DFT results

1. AgMn2Cl6 (P-31m): r2SCAN+U R at λ = 450 nm 7 %, R at λ = 550 nm 7 %, R at λ = 633 nm 6 %, R at λ = 650 nm 5 %
2. Pd6 Sb1 Zn1 (#123): DFT-r2SCAN Sb 5p orbital occupancy per atom 3.0, E_F-referenced center of mass of the occupied Sb 5p partial DOS -4.87 eV
3. Cl5 Fe1 Mn1 Rb1 (#15): r2SCAN+U+rVV10 asymptotic Curie temperature -112 K
4. YZrSi2 (Amm2): DFT-r2SCAN 4d-projected local density of states at the Fermi level per eV per yttrium atom 0.49, 4d-projected local density of states at the Fermi level per eV per zirconium atom 0.76, 3p-projected local density of states at the Fermi level per eV per silicon atom 0.079
5. Ge1 Ir5 Sc2 (#55): DFT-r2SCAN unscreened plasma frequency 2.83 eV, Fermi velocity v_F (rms) 4.41 ×10⁵ m/s, ρ_0λ product 28.1 ×10⁻¹⁶ Ω m², smallest intraband plasma frequency 2.18 eV, largest principal value of ω_p 3.57 eV, resistivity–mean free path product along the best axis 17.7 ×10⁻¹⁶ Ω m²
6. Ba1 Pd2 Sn1 (#59): DFT-r2SCAN R at λ = 450 nm 37 %, R at λ = 550 nm 54 %, R at λ = 633 nm 60 %, R at λ = 650 nm 60 %
7. MnIr3Zn2 (Cmmm): DFT-r2SCAN N(E_F) with SOC 0.47 per eV per atom, E_coh with spin-orbit coupling 4.50 eV/atom
8. C1 Fe2 P2 Y2 (#12): DFT-r2SCAN net spin moment 0.00 μ_B/atom
9. Ni4PtCu4 (I4/mmm): DFT-r2SCAN Ni 3d orbital occupancy per atom 8.9, E_F-referenced center of mass of the occupied Ni 3d partial DOS -1.64 eV, Pt 5d orbital occupancy per atom 9.1, E_F-referenced center of mass of the occupied Pt 5d partial DOS -3.69 eV, Cu 3d orbital occupancy per atom 9.8, E_F-referenced center of mass of the occupied Cu 3d partial DOS -2.86 eV
10. CsVMoF6 (Imma): r2SCAN+U density of states effective mass for electrons 2.2 m0, N_c at room temperature 8e+19 per cm³, E(next same-spin CB) − E(lowest CB) 0.34 eV, energy distance to the bottom of the conduction band of opposite spin 0.10 eV, hole mass 6.3 m0, hole density-of-states effective mass 8.0 m0
11. Ga1 Pt5 Zn4 (#123): DFT-r2SCAN computed band gap with SOC 0.00 eV
12. F3 H1 Na4 (#221): DFT-r2SCAN valence-band separation E_v1 − E_v2 2.46 eV
13. C4H2Cl2O3 (P-1): r2SCAN+rVV10 E_f -0.56 eV/atom
14. Ba2 Cu1 F14 Fe2 Mg1 (#15): r2SCAN+U Ba 5p orbital occupancy per atom 6.0, band center ε_5p − E_VBM of occupied Ba states -9.41 eV, Cu 3d orbital occupancy per atom 9.1, band center ε_3d − E_VBM of occupied Cu states -2.54 eV, Fe 3d orbital occupancy per atom 5.5, band center ε_3d − E_VBM of occupied Fe states -5.53 eV
15. Ba1 Ir1 Sn3 (#107): DFT-r2SCAN Sn 5p orbital occupancy per atom 2.8, E_F-referenced center of mass of the occupied Sn 5p partial DOS -2.81 eV
16. F6 K2 Te1 (#136): DFT-r2SCAN E_f -2.59 eV/atom